Calculated properties

The reaction O-Sb(NMe2)2* + H2S → O-Sb(NMe2)(SH)* + HNMe2 (co-reactant's ligand exchange; following O-H* + Sb(NMe2)3 → O-Sb(NMe2)2* + HNMe2; the grafted Sb is bonded to one O of the surface) on α-cristobalite SiO2(101) with 4.9 single silanols per nm² (1.63 nm² cell) was studied in HSE06-D3(BJ)//r2SCAN+rVV10 (remark: not checked against measurements), where its energy of adsorption before reaction, with negative values for bound states equals -0.49 eV, its reaction energy ΔE, separated reactants → separated products equals -0.49 eV, its reaction energy ΔE, separated reactants → adsorbed products (before desorption) equals -0.85 eV and its desorption energy E_des (gaseous product) equals 0.36 eV.